NiAu, (001)-oriented film, thickness ~14 Å, Pd replacing the outermost Au atoms; optB86b-vdW; density of states within about 0.2 eV of the Fermi energy: 1.072 states/eV per atom; electron spin polarization in an energy window around E<sub>F</sub>: -58.56 %; maximum site-projected spin moment: 0.717 μ_B
Pt2Ag (space group P-3m1); rMS-RPBEl; density of states within about 0.2 eV of the Fermi energy: 1.012 states/eV per atom; average Fermi velocity: 4.546 10⁵ m/s
Y<sub>2</sub>Mo<sub>2</sub>Ge<sub>2</sub>C (space group C2/m); r2SCAN; density of states within about 0.2 eV of the Fermi energy: 0.256 states/eV per atom
Co<sub>3</sub>Ga<sub>2</sub>Al<sub>2</sub> (space group R-3m), (0001) surface, slab thickness = 12.8 Å; HSE06; density of states within about 0.2 eV of the Fermi energy: 0.570 states/eV per atom
MgIr<sub>2</sub>Zn<sub>6</sub> (space group R-3m), (11-20) surface, slab thickness = 7.3 Å; HSE06 (remark: doubtful); density of states within about 0.2 eV of the Fermi energy: 0.261 states/eV per atom
Mg4Pt2Ga3 (space group C2/m); r2SCAN+D3(BJ)-ATM; density of states within about 0.2 eV of the Fermi energy: 0.235 states/eV per atom
Ba5Ag (space group P4/mmm); r2SCAN; density of states within about 0.2 eV of the Fermi energy: 1.310 states/eV per atom
Ti2MnIn (space group P4/mmm), (110) surface, 6.4 Å film; WC; density of states within about 0.2 eV of the Fermi energy: 0.812 states/eV per atom
B19 WIr (space group Pmma); LDA; density of states within about 0.2 eV of the Fermi energy: 0.615 states/eV per atom; average Fermi velocity: 5.879 10⁵ m/s
UPt (space group Cmcm), (001) surface, 4.0 Å film; BEEF-vdW; density of states within about 0.2 eV of the Fermi energy: 2.773 states/eV per atom; electron spin polarization in an energy window around E<sub>F</sub>: 60.44 %; maximum site-projected spin moment: 2.422 μ_B
TaNiB (space group Cmcm), (001) surface, 7.6 Å film; WC (remark: doubtful); density of states within about 0.2 eV of the Fermi energy: 0.644 states/eV per atom
CoGe<sub>2</sub> (space group I4/mcm), (101) surface, slab thickness = 7.5 Å; HSEsol; density of states within about 0.2 eV of the Fermi energy: 0.412 states/eV per atom